Simulation summary

crystal; system; theory; remark; ⁶⁷Zn Fermi contact parameter a [MHz]; axial hyperfine parameter b(⁶⁷Zn) (where A∥ = a + 2b) [MHz]
O1 Zn1; nearest-neighbor Vac(Zn)–Vac(O) pair, charge +2, spin 1, about Cs symmetry, nucleus: Zn with 4 O at 1.90 to 2.00 Å, 4.69 Å from the atom with the most spin; DD-PBE0 on HSE06 geometries; the isotropic part lacks core polarization; -2.12; 0.23